NbZrCN (P3m1) / SevenNet-l3i5 (machine-learned potential) / volume 11.9 Å³/atom
wurtzite cadmium selenide, (101̄0) slab, 15.2 Å film / PBE / surface energy 0.24 J/m2
Sc₄SSe₃Te₂, two-dimensional (2D) nanosheet / LDA / calculated widest gap near the Fermi level 0.429 eV / calculated gap between filled and empty levels 0.429 eV
bcc iron (Im3̄m), (111) slab, 8.1 Å film / revPBE (remark: doubtful: it includes the strain energy of another functional's geometry) / surface energy 2.58 J/m2; vs experiment: Fe (Im-3m): mean surface energy = 2.1 J/m² (generally measured just below the melting point)
In₆Se₅S (Cm) / r2SCAN+D3(BJ) / mean spacing of the layers 8.398 Å
akimotoite (MgSiO3) (R-3), (0001) surface, 9.1 Å film / HSE06@PBE / calculated band gap 5.40 eV; vs experiment: bulk MgSiO3 (enstatite, Pbca): band gap = 8.8 eV (300 K, normal-incidence specular reflectance)
In2AlSb3 (P3m1), (11-20) surface, 9.1 Å film / PBE0@PBE / electron affinity 3.40 eV
NbPS (Immm) / r2SCAN (remark: doubtful) / density of states within about 0.4 eV of the Fermi level 0.479 states/eV per atom
Y₂LuScO₆ (P3m1) / PBE / lattice constant a 3.584 Å / lattice constant c 11.58 Å
Be₂Cd₃S₄Te (I4̄m2), (100) slab, 7.7 Å film / r2SCAN+D3(BJ) / electron affinity 3.49 eV
SrPtSb (P6̄m2), Sb(Pt)⁰ center, under +0.75% of biaxial strain in the (0001) plane (on the ordered crystal's own axes), 24-atom cell / PBEsol / density of states within about 0.4 eV of the Fermi level 0.441 states/eV per atom
ZnSiCS (R3m) / PET-OMat-S (machine-learned potential) / bulk modulus 125 GPa
In2GaSbAs2 (P3m1), neutral As-on-Sb antisite, 24-atom cell, from the pure elements / PBEsol+D3(BJ) (remark: doubtful: it includes the strain energy of another functional's geometry) / formation energy 0.11 eV
fluorite-type PtAl2 (Fm-3m), (111) surface, 13.6 Å film / PBEsol+SOC (remark: doubtful: it includes the strain energy of another functional's geometry) / surface energy 1.32 J/m2
CdHgZn2S4 (Cm), (010) surface, 9.9 Å film / PBE / electron affinity 3.77 eV
niobium nitride (NbN), (112̄0)-oriented film, about 8 Å thick, with Hf for the outermost Nb / PBEsol / work function 3.95 eV